| crystal | case | theory | remark | result |
|---|---|---|---|---|
| Sc in place of Ni at the interface of NiSi0.5Ge0.5(010) on Si0.5Ge0.5(001) | 1.62×10¹⁴ per cm² | r2SCAN | another sort of site lies lower; a lone dopant may differ; an idealized interface; this method failed its lab check | impurity segregation energy (interface minus bulk NiSi0.5Ge0.5) -1.51 eV; ΔSBH for electrons (doped − undoped) -0.13 eV |
| F_i at the NiGe(101)/Ge(111) interface | 0.9×10¹⁴ atoms/cm² | r2SCAN | another sort of site lies lower; an idealized interface; this method failed its lab check | solute segregation energy ΔE_seg referenced to a bulk-like site in Ge -1.53 eV; impurity segregation energy (interface minus bulk NiGe) -2.92 eV |
| B in place of Ga or In at the interface of In0.25Ga0.75N on GaN(0001) | 0.71×10¹⁴ per cm² | r2SCAN | - | impurity segregation energy (interface minus bulk GaN) -0.34 eV; impurity segregation energy (interface minus bulk In0.25Ga0.75N) 0.08 eV; shift of the VBO and CBO (In0.25Ga0.75N − GaN) 0.08 eV |
| interfacial antimony impurity on silicon lattice sites, CoSi2(110) on Si(110) | 1.59×10¹⁴ atoms/cm² | HSE06 | the contact is strongly strained; an idealized interface; the same calculation in r2SCAN failed its lab check | solute segregation energy ΔE_seg referenced to a bulk-like site in Si -0.75 eV; impurity segregation energy (interface minus bulk CoSi2) -0.84 eV; partitioning energy (bulk CoSi2 minus bulk Si) 0.08 eV |
| Zr substituting for Ti at the Ti5Si3(10-11)/Si(001) interface | 1.69×10¹⁴ atoms/cm² | HSE06 | the contact is strongly strained; an idealized interface; the same calculation in r2SCAN failed its lab check | impurity segregation energy (interface minus bulk Ti5Si3) -0.31 eV |
| interfacial Na interstitial in the abrupt model of SiO2 on Si(110) | 1.59×10¹⁴ atoms/cm² | r2SCAN | a lone dopant may differ; an idealized interface; this method failed its lab check | solute segregation energy ΔE_seg referenced to a bulk-like site in Si -2.55 eV |
| C in place of Ge at the interface of NiGe(101) on Ge(111) | 1.79×10¹⁴ per cm² | r2SCAN | another sort of site lies lower; a lone dopant may differ; an idealized interface; this method failed its lab check | solute segregation energy ΔE_seg referenced to a bulk-like site in Ge -0.58 eV; impurity segregation energy (interface minus bulk NiGe) -0.69 eV; partitioning energy (bulk NiGe minus bulk Ge) 0.11 eV |
| Ge substituting for Al or Ga at the Al0.25Ga0.75N/GaN(0001) interface | 2.85×10¹⁴ atoms/cm² | r2SCAN | - | impurity segregation energy (interface minus bulk GaN) 0.04 eV; impurity segregation energy (interface minus bulk Al0.25Ga0.75N) -0.03 eV; E(dopant in Al0.25Ga0.75N) − E(dopant in GaN) 0.07 eV |
| 4H-SiC(0001) covered by SiO2, with hydrogen in an interstitial site at the interface | 1.74×10¹⁴ atoms/cm² | HSE06 | an idealized interface; this method failed its lab check | E_seg (bulk 4H-SiC → interface) -1.00 eV |
| Ni in place of Ti at the interface of C54-TiSi2(010) on Si(001) | 1.35×10¹⁴ per cm² | HSE06 | another sort of site lies lower; the contact is strongly strained; an idealized interface; the same calculation in r2SCAN failed its lab check | E_seg (bulk C54-TiSi2 → interface) -1.49 eV |
| H_i at the In0.5Ga0.5P/GaAs(001) heterointerface | 1.56×10¹⁴ atoms/cm² | HSE06 | - | impurity segregation energy (interface minus bulk GaAs) -0.20 eV; impurity segregation energy (interface minus bulk In0.5Ga0.5P) 0.09 eV; E(dopant in In0.5Ga0.5P) − E(dopant in GaAs) -0.29 eV; shift of the VBO and CBO (In0.5Ga0.5P − GaAs) 0.02 eV |
| substitutional Ge on the Si site at the 4H-SiC(0001)/SiO2 interface | 1.74×10¹⁴ atoms/cm² | HSE06 | an idealized interface; this method failed its lab check | E_seg (bulk 4H-SiC → interface) -0.12 eV; dopant-induced potential step at the SiO2/SiC interface (positive when SiO2 bands rise relative to SiC) -0.02 eV |
| interstitial chlorine impurity at the interface between Ti(0001) and 4H-SiC(0001) | 3.05×10¹⁴ atoms/cm² | r2SCAN | the contact is strongly strained; a lone dopant may differ; an idealized interface; this method failed its lab check on Si and Ge | E_seg (bulk 4H-SiC → interface) -10.21 eV; solute segregation energy ΔE_seg referenced to a bulk-like site in Ti -0.21 eV; impurity energy difference between bulk Ti and bulk 4H-SiC, E(Ti) − E(4H-SiC) -10.00 eV |
| W in place of Ti at the interface of TiN(001) on Si(001) | 1.35×10¹⁴ per cm² | r2SCAN | the contact is strongly strained; an idealized interface; this method failed its lab check | impurity segregation energy (interface minus bulk TiN) -0.93 eV |
| Sb in place of N at the interface of Pt(311) on GaN(10-10) | 2.02×10¹⁴ per cm² | HSE06 | a nearly equal site gives another shift; a lone dopant may differ; an idealized interface; the same calculation in r2SCAN failed its lab check on Si and Ge | impurity segregation energy (interface minus bulk GaN) -6.94 eV; ΔSBH for electrons (doped − undoped) -1.06 eV |
| interfacial Se occupying the P site at the Au(001)/InP(001) contact | 1.43×10¹⁴ atoms/cm² | HSE06 | the reference site may not be converged; a lone dopant may differ; an idealized interface; the same calculation in r2SCAN failed its lab check on Si and Ge | impurity segregation energy (interface minus bulk InP) -0.84 eV |
| Ga_Si substitutional defect at the Si(110)-SiO2 interface, abrupt-interface model | 1.59×10¹⁴ atoms/cm² | r2SCAN | an idealized interface; this method failed its lab check | solute segregation energy ΔE_seg referenced to a bulk-like site in Si -0.06 eV |
| Sc substituting for Ti at the TiSi(101)/Si(001) interface | 0.84×10¹⁴ atoms/cm² | r2SCAN | an idealized interface; this method failed its lab check | impurity segregation energy (interface minus bulk TiSi) -0.12 eV; ΔSBH for electrons (doped − undoped) 0.00 eV |
| N substituting for Ge or Si at the Si0.75Ge0.25/Si(110) heterointerface | 1.19×10¹⁴ atoms/cm² | HSE06 | another sort of site lies lower; the alloy is an ordered stand-in | solute segregation energy ΔE_seg referenced to a bulk-like site in Si -0.18 eV; impurity segregation energy (interface minus bulk Si0.75Ge0.25) 0.04 eV; partitioning energy (bulk Si0.75Ge0.25 minus bulk Si) -0.22 eV; band offset shift (Si0.75Ge0.25 − Si) 0.00 eV |
| substitutional La on the Co site at the CoSi2(001)/Si(001) interface (7-fold model) | 0.84×10¹⁴ atoms/cm² | r2SCAN | another sort of site lies lower; the contact is strongly strained; an idealized interface; this method failed its lab check | impurity segregation energy (interface minus bulk CoSi2) -5.19 eV |
| sulfur substituted for arsenic at the interface of In0.25Ga0.75As grown on GaAs(001) | 1.56×10¹⁴ atoms/cm² | r2SCAN | - | impurity segregation energy (interface minus bulk GaAs) -0.15 eV; impurity segregation energy (interface minus bulk In0.25Ga0.75As) 0.05 eV; E(dopant in In0.25Ga0.75As) − E(dopant in GaAs) -0.19 eV |
| Sb in place of Si at the interface of TiSi(001) on Si(111) | 1.95×10¹⁴ per cm² | HSE06 | the contact is strongly strained; an idealized interface; the same calculation in r2SCAN failed its lab check | solute segregation energy ΔE_seg referenced to a bulk-like site in Si -1.01 eV; impurity segregation energy (interface minus bulk TiSi) -1.06 eV; partitioning energy (bulk TiSi minus bulk Si) 0.05 eV |
| Cl_i at the Sc3Si5(11-20)/Si(001) interface | 0.56×10¹⁴ atoms/cm² | r2SCAN | another sort of site lies lower; an idealized interface; this method failed its lab check | solute segregation energy ΔE_seg referenced to a bulk-like site in Si -3.19 eV; impurity segregation energy (interface minus bulk Sc3Si5) -1.88 eV; ΔSBH for electrons (doped − undoped) 0.03 eV |
| Pd/GaN junction, Pd(001) on GaN(0001), with Zn_Ga at the interface | 1.42×10¹⁴ atoms/cm² | HSE06 | the reference site may not be converged; a lone dopant may differ; an idealized interface; the same calculation in r2SCAN failed its lab check on Si and Ge | impurity segregation energy (interface minus bulk GaN) -1.19 eV |
| Se in place of As at the interface of In0.5Al0.5As on In0.5Ga0.5As(001) | 1.44×10¹⁴ per cm² | HSE06 | - | impurity segregation energy (interface minus bulk In0.5Ga0.5As) 0.06 eV; impurity segregation energy (interface minus bulk In0.5Al0.5As) -0.11 eV; E(dopant in In0.5Al0.5As) − E(dopant in In0.5Ga0.5As) 0.17 eV |
| Ge in place of Si at the interface of C49-TiSi2(131) on Si(111) | 1.3×10¹⁴ per cm² | HSE06 | an idealized interface; the same calculation in r2SCAN failed its lab check | solute segregation energy ΔE_seg referenced to a bulk-like site in Si -0.05 eV; E_interface − E_bulk(C49-TiSi2) of the dopant -0.35 eV; ΔE_partition (Si → C49-TiSi2) 0.30 eV; ΔSBH for electrons (doped − undoped) -0.01 eV |
| Tl substituting for Ge or Si at the Si0.75Ge0.25/Si(001) heterointerface | 0.84×10¹⁴ atoms/cm² | r2SCAN | the alloy is an ordered stand-in | solute segregation energy ΔE_seg referenced to a bulk-like site in Si -0.10 eV; impurity segregation energy (interface minus bulk Si0.75Ge0.25) 0.06 eV |
| N in place of Si at the interface of SiO2 on Si(001), graded model | 0.84×10¹⁴ per cm² | r2SCAN | another sort of site lies lower; a nearly equal site gives another shift; an idealized interface; this method failed its lab check | solute segregation energy ΔE_seg referenced to a bulk-like site in Si -1.29 eV; upward shift of the SiO2 band edges relative to silicon caused by the dopant -0.07 eV |
| NiSi0.5Ge0.5(10-1)/Si0.5Ge0.5(111) interface with interstitial O | 1.88×10¹⁴ atoms/cm² | r2SCAN | another sort of site lies lower; an idealized interface; this method failed its lab check | impurity segregation energy (interface minus bulk Si0.5Ge0.5) -0.58 eV; impurity segregation energy (interface minus bulk NiSi0.5Ge0.5) -3.32 eV; E(dopant in NiSi0.5Ge0.5) − E(dopant in Si0.5Ge0.5) 2.73 eV; ΔSBH for electrons (doped − undoped) -0.01 eV |
| Pt in place of Au at the interface of Au(001) on β-Ga2O3(100) | 0.71×10¹⁴ per cm² | r2SCAN | an idealized interface; this method failed its lab check on Si and Ge | solute segregation energy ΔE_seg referenced to a bulk-like site in Au 0.06 eV; ΔSBH for electrons (doped − undoped) 0.02 eV |
| substitutional C on Ge or Si sites at the Si0.5Ge0.5/Ge(001) interface | 1.55×10¹⁴ atoms/cm² | HSE06 | the alloy is an ordered stand-in | solute segregation energy ΔE_seg referenced to a bulk-like site in Ge -0.21 eV; impurity segregation energy (interface minus bulk Si0.5Ge0.5) -0.05 eV; partitioning energy (bulk Si0.5Ge0.5 minus bulk Ge) -0.16 eV; band offset shift (Si0.5Ge0.5 − Ge) 0.01 eV |
| Ga_Si substitutional impurity at the CoSi2(001)∥Si(001) interface, half-monolayer Co structure | 0.84×10¹⁴ atoms/cm² | r2SCAN | the contact is strongly strained; an idealized interface; this method failed its lab check | solute segregation energy ΔE_seg referenced to a bulk-like site in Si -0.66 eV; impurity segregation energy (interface minus bulk CoSi2) -0.62 eV |